Computed values

uncovered (110) face of tungsten, surface W atom (bonded to 10 W, and to Cl and Mo of the adsorbate; level with the adsorbate-free surface's top heavy atom; one of 2 alike) beside intact adsorbed MoCl5, θ = 0.88 nm⁻²
functional: PBEsol ΔSCF on r2SCAN+rVV10 geometries
remark: its lab check passed, but had no case like this; may be in another magnetic state; at best metastable, as a reacted form is lower
W 4f7/2 core-electron binding energy (CEBE) from EF on a scale anchored to one measured line: 31.13 eV
ΔEB(W 4f7/2) relative to the substrate line: -0.26 eV